{"compound": "BN", "system": "recoiling N atom, hexagonal BN structure, bonded to 3 B, 192-atom cell at 0 K, at r2SCAN+rVV10's lattice, kicked along [0 -1 1 0.32], 63° from pointing at a bonded neighbour, on a line that passes 1.2 Å from the B atom 2.6 Å ahead, one trajectory after a recoil of 24.8 eV", "method": "r2SCAN molecular dynamics", "potential energy relative to the perfect crystal at 2.43 fs [eV]": 3.17, "potential energy relative to the perfect crystal at 3.67 fs [eV]": 5.58, "potential energy relative to the perfect crystal at 5.63 fs [eV]": 9.01, "potential energy relative to the perfect crystal at 7.78 fs [eV]": 12.06, "potential energy relative to the perfect crystal at 12.04 fs [eV]": 14.73, "potential energy relative to the perfect crystal at 17.4 fs [eV]": 15.62}